Q: What does rev-vdW-DF2 give for a 4-layer GaS stack with AbbA BaaB AccA CaaC stacking (bottom-up stacking notation, uppercase anions) (remark: not checked against measurements; this method probably binds layers somewhat too strongly)?
A: The interlayer binding energy per van der Waals gap is 15.82 meV/Å².